Computed values

Calculations on a nanosheet of BiAsSeTe2 with MACE-MPA-0 (machine-learned potential) yield an average in-plane Young's modulus of the sheet of 43.52 N/m. With PBE, we obtain for a nanosheet of MoSe2 an average in-plane Young's modulus of the sheet of 103.4 N/m. Calculations on a nanosheet of SnBrI with PBE yield an average in-plane Young's modulus of the sheet of 14.99 N/m. With Stillinger-Weber (force field), we obtain for a nanosheet of MoTe2 an average in-plane Young's modulus of the sheet of 80.32 N/m.